Simulation summary

We ran G0W0+BSE on wurtzite MgSe (ε$_{biax}$ = -2.4% in the (10-10) plane) and found that its index of refraction n at a wavelength of 589 nm accounting for electron-hole attraction is 2.243. As measured, unstrained MgSe (rock salt, Fm-3m) has a refractive index of 2.44 (at 589 nm). We ran HSE06+BSE on GaAl$_{3}$N$_{4}$ (No. 115) (ε$_{biax}$ = -2.4% in the (001) plane) and found that its index of refraction n at a wavelength of 589 nm accounting for electron-hole attraction is 2.247. When MgSc$_{2}$SnO$_{6}$ (No. 146) is calculated with G0W0+BSE, the index of refraction n at a wavelength of 589 nm accounting for electron-hole attraction is 2.019. When ilmenite-type MgSnO$_{3}$ (No. 148) is calculated with HSE06+BSE, the index of refraction n at a wavelength of 589 nm accounting for electron-hole attraction is 1.998.